formula  symmetry  system  functional  remark  result
hydrogen interstitial defect in amorphous In-Ga-Zn oxide of metal composition In:Ga:Zn = 2:1:2  -  161-atom sample no. 6, Fermi level at the conduction band minimum, against ½H2  HSE  a learned potential made the glass; not checked against measurements  minimum formation energy among the sites for charge +1 -1.19 eV; energy of formation at the most favourable site (charge -1, only the hydride included at -1) 0.95 eV; formation energy of a hydroxyl with two nearby trapped electrons at the most stable site in charge state -1 -0.24 eV
hcp Ru (21-31) twin boundary, Si segregant  -  one solute atom per 0.93 nm²  GGA-PBEsol  the same calculation in r2SCAN missed its lab check  impurity segregation energy from substitutional solution in bulk ruthenium, energetically most favourable site (negative if bound) -1.16 eV
HZO (HfZrO4)  Pc, No. 7  V_Hf-H_i, polar orthorhombic phase, Hf and Zr in alternate (001) planes, charge -3, C1 symmetry, local vibrational mode: the highest of 2, mainly a stretch of O-H  r²SCAN  -  KE(defect H)/KE(mode) 0.94; squared amplitude of the normalised mass-weighted eigenvector on one O atom at a distance of 0.97 Å from the defect H 0.06
nickel monoaluminide (NiAl)  Pm-3m, No. 221  Zn dissolved, rich limits set by the pure elements or spontaneous vacancies, ignoring other compounds  optB86b-vdW on r2SCAN geometries  the same calculation in r2SCAN missed its lab check; this route is in doubt  equilibrium activation energy for diffusion by the Ni vacancy mechanism, relative to its most stable site (Ni-rich limit) 5.53 eV; equilibrium Ea for Al-vacancy-assisted diffusion from the ground-state site, Ni-rich 2.62 eV; equilibrium Ea for Ni-vacancy-assisted diffusion from the ground-state site, Al-rich 2.50 eV; equilibrium activation energy for diffusion by the Al vacancy mechanism, relative to its most stable site (Al-rich limit) 3.84 eV
clean Cu(111)  -  ordered monolayer of C6H6O (R-OH → RO* + ½ H2, R = phenyl), 5.21 molecules per nm², 2 per cell  rev-vdW-DF2  this kind of calculation missed its lab check; such tilts were far too large  mean polar angle of the tail axes w.r.t. the surface normal 4.5 °
amorphous HfO2 with 6.7 OH/nm²  -  reaction SiPh(OMe)3 → SiPh(OMe)2* + OMe* (SiPh(OMe)3 = trimethoxy(phenyl)silane), 1.19 nm² cell, gas at 10 Pa  transition-state theory on optB88-vdW//r2SCAN+rVV10  r2SCAN+rVV10 missed its lab check on sticking probabilities; a lower path may exist; a proton moves first, over the path's highest saddle; includes a surface proton's move; one patch of a glass that a learned potential made; other bonds change too; the product can fall back, so it assumes a further step that takes 1 s  log10 of the net rate per site in s⁻¹ at 150 °C, ignoring competing reactions 1.1; log10 of the net rate per site in s⁻¹ at 250 °C, ignoring competing reactions -1.4; log10 of the net rate per site in s⁻¹ at 350 °C, ignoring competing reactions -3.8; log10 of the net rate per site in s⁻¹ at 450 °C, ignoring competing reactions -5.6
Cu at the Σ11 (113) symmetric tilt boundary about [1-10] in fcc Rh  -  1.19 solute atoms per nm²  RPBE  the same calculation in r2SCAN missed its lab check  segregation energy at the most favorable segregation site, referenced to the lowest-energy bulk Rh site (negative means segregation is favorable) -0.12 eV
a-InGaZnO4 obtained at a quenching rate of 3 K ps⁻¹  -  11 non-hydroxyl O atoms (those within 4 Å of the defect) at interstitial H (charge +1; as a hydroxyl; nearest metals Zn at 2.3 Å, Ga at 2.4 Å, In at 2.5 Å, In at 2.8 Å and Zn at 3.0 Å)  r²SCAN  not checked against measurements; a learned potential made the glass; includes a lasting rearrangement of the glass; without the cell's charged background, about 0.2 eV higher per unit of positive charge  mean initial-state ΔEB(O 1s) relative to the same atoms with no defect 0.06 eV
polar orthorhombic (Pca21) HfO2 with Co on 6.25% of the cation sites and compensating vacancies on 3.12% of the O sites  -  stress-free, one quasi-random Hf30Co2O62 cell, uniform polarization reversal through the tetragonal structure  r²SCAN  the same calculation in r2SCAN+rVV10 missed its lab check; real films switch at far lower fields  homogeneous-switching coercive field from the path's steepest slope, forward 13.6 MV/cm; intrinsic switching field from the maximum slope of the energy path, backward 8.9 MV/cm
elementary step AlHCl2* + * → AlHCl* + Cl* on Ni(111)  -  -  rev-vdW-DF2  this method missed its lab check; DFT didn't follow the whole path  reaction barrier measured from the adsorbed reactant 0.02 eV; transition-state energy relative to the gas-phase reactant -1.72 eV
first transition state in the aqueous oxidation of the Si-Sn bond of SiH3-SnH3 (a cluster model of SiGeSn) by H2O2  -  3 further explicit waters, etchant at 1 mol/L, multistep oxidation; at this point: Si-O forms, Si-Sn breaks and H transfer  B3LYP-D4/C-PCM  -  internuclear distance of the scissile Si–Sn bond to the leaving group 3.168 angstrom; imaginary frequency (absolute value) 519 cm⁻¹; length of the partially formed Si-O bond 1.783 angstrom; angle of the bond being formed to the leaving-group bond 175 °
the second transition state in the aqueous cleavage of the Si-Si bond of Si(SiH3)F2-SiH3 (a cluster model of silicon) by water  -  3 further explicit waters, in pure water, associative path; at this point: Si-Si breaks  B3LYP-D4/C-PCM  -  silicon–silicon separation along the bond to the leaving group 3.372 angstrom; imaginary frequency (absolute value) 36 cm⁻¹
Ca–Sr pair (neutral atoms, isolated)  -  lowest electronic state found, relative to the separate atoms  scalar-relativistic MP2  not checked against measurements  interaction potential at an internuclear distance of 2.6 Å 2.892 eV; interaction potential at an internuclear distance of 2.8 Å 2.173 eV; interaction potential at an internuclear distance of 3 Å 1.380 eV; interaction potential at an internuclear distance of 3.25 Å 0.713 eV; interaction potential at an internuclear distance of 3.5 Å 0.311 eV; interaction potential at an internuclear distance of 3.75 Å 0.084 eV
Al(CH3)3 adsorbed on Al-terminated θ-CuAl2(001) precovered with 15.7 Al per nm²  -  1.46 nm² cell  rev-vdW-DF2  the surface itself rearranges; an adsorbed state may be short-lived  net charge of the adsorbed species by Bader analysis -0.24 e; work function change upon adsorption, ΔΦ -0.17 eV; largest harmonic frequency of the adsorbed species 3019 cm⁻¹
Mo(110)-(2×1) with 0.5 ML of O in threefold hollow sites  -  N atom (bonded to 3 Si) of intact adsorbed trisilylamine, coverage 0.89 per nm²  r2SCAN on r2SCAN+rVV10 geometries  at best metastable, as a reacted form is lower  N Bader charge (ground state) -2.29 e; atoms-in-molecules (AIM) charge on N with the core vacancy present and its charge counted -1.74 e; Bader electrons gained by the adsorbate upon core-hole creation (overestimates the charge transfer) 0.46
Σ3 (110)/(114)[1-10] asymmetric tilt grain boundary in L12 Al3Sc  -  -  r²SCAN  not checked against measurements; a lower structure may exist  γGB 0.675 J m⁻²; interface excess volume per area 0.31 angstrom